Computed values

HSE06+D3(BJ) gives Sn₂S₃Se (Fmm2, #42) (external pressure of 12 GPa) a volume of 18 Å³/atom.

r²SCAN predicts that Zr₃ZnP (Cmcm, #63) (remark: doubtful: it relaxed to a cell whose proportions differ from the given one's by over 8%) has a volume of 20 Å³/atom.